G0W0@ωB97X-D3(BJ)//ωB97X-D3(BJ) gives gaseous Ru(MeCp)2 (name: bis(methylcyclopentadienyl)ruthenium) (remark: not checked against measurements) a binding energy of the occupied level numbered 13 from the HOMO, degenerate sets counted once of 14.6 eV, a binding energy of the occupied level numbered 14 from the HOMO, degenerate sets counted once of 14.7 eV, a binding energy of the occupied level numbered 15 from the HOMO, degenerate sets counted once of 16.6 eV, a binding energy of the occupied level numbered 16 from the HOMO, degenerate sets counted once of 17.5 eV, a binding energy of the occupied level numbered 17 from the HOMO, degenerate sets counted once of 17.9 eV and a binding energy of the occupied level numbered 18 from the HOMO, degenerate sets counted once of 21.3 eV.

G0W0@ωB97X-D3(BJ)//ωB97X-D3(BJ) predicts that gaseous V(CF3)Cl3 (name: trichloro(trifluoromethyl)vanadium) (remark: not checked against measurements) has a binding energy of the occupied level numbered 13 from the HOMO, degenerate sets counted once of 14.5 eV, a binding energy of the occupied level numbered 14 from the HOMO, degenerate sets counted once of 15.4 eV, a binding energy of the occupied level numbered 15 from the HOMO, degenerate sets counted once of 16.0 eV, a binding energy of the occupied level numbered 16 from the HOMO, degenerate sets counted once of 17.0 eV, a binding energy of the occupied level numbered 17 from the HOMO, degenerate sets counted once of 19.4 eV and a binding energy of the occupied level numbered 18 from the HOMO, degenerate sets counted once of 20.3 eV.

G0W0@ωB97X-D3(BJ)//ωB97X-D3(BJ) predicts that gaseous MoO(OH)2 (name: dihydroxooxomolybdenum) (remark: not checked against measurements; a ground state's spin is unsure) has a binding energy of the occupied level numbered 13 from the HOMO, degenerate sets counted once of 28.1 eV and a binding energy of the occupied level numbered 14 from the HOMO, degenerate sets counted once of 30.5 eV.

G0W0@ωB97X-D3(BJ)//ωB97X-D3(BJ) predicts that gaseous W(C6H6)2 (name: bis(benzene)tungsten) (remark: not checked against measurements) has a binding energy of the occupied level numbered 13 from the HOMO, degenerate sets counted once of 19.5 eV, a binding energy of the occupied level numbered 14 from the HOMO, degenerate sets counted once of 23.5 eV, a binding energy of the occupied level numbered 15 from the HOMO, degenerate sets counted once of 25.9 eV and a binding energy of the occupied level numbered 16 from the HOMO, degenerate sets counted once of 26.5 eV.

G0W0@ωB97X-D3(BJ)//ωB97X-D3(BJ) gives gaseous MoOBr4 (name: tetrabromooxomolybdenum) (remark: not checked against measurements) a binding energy of the occupied level numbered 13 from the HOMO, degenerate sets counted once of 29.7 eV.

G0W0@ωB97X-D3(BJ)//ωB97X-D3(BJ) predicts that gaseous MoOF2 (name: difluorooxomolybdenum) (remark: not checked against measurements) has a binding energy of the occupied level numbered 13 from the HOMO, degenerate sets counted once of 29.2 eV and a binding energy of the occupied level numbered 14 from the HOMO, degenerate sets counted once of 36.0 eV.

G0W0@ωB97X-D3(BJ)//ωB97X-D3(BJ) predicts that gaseous Si(NMe2)3(OMe) (name: tris(dimethylamino)(methoxy)silane) has a binding energy of the occupied level numbered 13 from the HOMO, degenerate sets counted once of 15.5 eV, a binding energy of the occupied level numbered 14 from the HOMO, degenerate sets counted once of 16.2 eV, a binding energy of the occupied level numbered 15 from the HOMO, degenerate sets counted once of 16.3 eV and a binding energy of the occupied level numbered 16 from the HOMO, degenerate sets counted once of 17.4 eV.

G0W0@ωB97X-D3(BJ)//ωB97X-D3(BJ) gives gaseous Mn(OH)(Me-amd) (name: (N,N'-dimethylacetamidinato)(hydroxo)manganese) (remark: not checked against measurements) a binding energy of the occupied level numbered 13 from the HOMO, degenerate sets counted once of 11.7 eV, a binding energy of the occupied level numbered 14 from the HOMO, degenerate sets counted once of 11.7 eV, a binding energy of the occupied level numbered 15 from the HOMO, degenerate sets counted once of 12.6 eV, a binding energy of the occupied level numbered 16 from the HOMO, degenerate sets counted once of 13.6 eV, a binding energy of the occupied level numbered 17 from the HOMO, degenerate sets counted once of 13.7 eV and a binding energy of the occupied level numbered 18 from the HOMO, degenerate sets counted once of 14.0 eV.

G0W0@ωB97X-D3(BJ)//ωB97X-D3(BJ) predicts that gaseous MoClBr2 (name: dibromochloromolybdenum) (remark: not checked against measurements) has a binding energy of the occupied level numbered 13 from the HOMO, degenerate sets counted once of 13.8 eV, a binding energy of the occupied level numbered 14 from the HOMO, degenerate sets counted once of 24.2 eV and a binding energy of the occupied level numbered 15 from the HOMO, degenerate sets counted once of 25.0 eV.

G0W0@ωB97X-D3(BJ)//ωB97X-D3(BJ) gives gaseous Si(NMe2)2(OH) (name: bis(dimethylamido)(hydroxo)silicon) (remark: not checked against measurements) a binding energy of the occupied level numbered 13 from the HOMO, degenerate sets counted once of 15.4 eV, a binding energy of the occupied level numbered 14 from the HOMO, degenerate sets counted once of 15.6 eV, a binding energy of the occupied level numbered 15 from the HOMO, degenerate sets counted once of 16.0 eV, a binding energy of the occupied level numbered 16 from the HOMO, degenerate sets counted once of 16.5 eV, a binding energy of the occupied level numbered 17 from the HOMO, degenerate sets counted once of 18.0 eV and a binding energy of the occupied level numbered 18 from the HOMO, degenerate sets counted once of 20.2 eV.

G0W0@ωB97X-D3(BJ)//ωB97X-D3(BJ) predicts that gaseous IrCl2(OH) (name: dichloro(hydroxo)iridium) (remark: not checked against measurements; a ground state's spin is unsure) has a binding energy of the occupied level numbered 13 from the HOMO, degenerate sets counted once of 32.0 eV.

G0W0@ωB97X-D3(BJ)//ωB97X-D3(BJ) predicts that gaseous ScCp3 (name: tris(cyclopentadienyl)scandium) (remark: not checked against measurements) has a binding energy of the occupied level numbered 13 from the HOMO, degenerate sets counted once of 17.9 eV, a binding energy of the occupied level numbered 14 from the HOMO, degenerate sets counted once of 22.0 eV, a binding energy of the occupied level numbered 15 from the HOMO, degenerate sets counted once of 22.3 eV, a binding energy of the occupied level numbered 16 from the HOMO, degenerate sets counted once of 26.5 eV and a binding energy of the occupied level numbered 17 from the HOMO, degenerate sets counted once of 38.0 eV.

G0W0@ωB97X-D3(BJ)//ωB97X-D3(BJ) gives gaseous Mn(SiH3)(CO)4 (name: tetracarbonyl(silyl)manganese) (remark: not checked against measurements) a binding energy of the occupied level numbered 13 from the HOMO, degenerate sets counted once of 19.8 eV and a binding energy of the occupied level numbered 14 from the HOMO, degenerate sets counted once of 35.0 eV.

G0W0@ωB97X-D3(BJ)//ωB97X-D3(BJ) gives gaseous SnH(OMe)2 (name: hydridodimethoxotin) (remark: not checked against measurements) a binding energy of the occupied level numbered 13 from the HOMO, degenerate sets counted once of 15.7 eV, a binding energy of the occupied level numbered 14 from the HOMO, degenerate sets counted once of 17.1 eV, a binding energy of the occupied level numbered 15 from the HOMO, degenerate sets counted once of 22.0 eV, a binding energy of the occupied level numbered 16 from the HOMO, degenerate sets counted once of 30.0 eV and a binding energy of the occupied level numbered 17 from the HOMO, degenerate sets counted once of 30.4 eV.

G0W0@ωB97X-D3(BJ)//ωB97X-D3(BJ) predicts that gaseous CuCl(thf) (name: chloro(tetrahydrofuran)copper) (remark: not checked against measurements) has a binding energy of the occupied level numbered 13 from the HOMO, degenerate sets counted once of 17.0 eV, a binding energy of the occupied level numbered 14 from the HOMO, degenerate sets counted once of 18.2 eV, a binding energy of the occupied level numbered 15 from the HOMO, degenerate sets counted once of 18.5 eV, a binding energy of the occupied level numbered 16 from the HOMO, degenerate sets counted once of 20.9 eV, a binding energy of the occupied level numbered 17 from the HOMO, degenerate sets counted once of 21.4 eV and a binding energy of the occupied level numbered 18 from the HOMO, degenerate sets counted once of 22.3 eV.